Calculated properties

- a-InGaZnO<sub>4</sub> (low density, 4.75 g/cc), Ga atom (bonded to 5 O at 1.83 to 2.15 Å), defect-free, quenched sample 7: LAK on r²SCAN geometries (remark: such values missed their lab check; a learned potential made the glass) ⁷¹Ga quadrupole coupling constant (C_Q) 10.8 MHz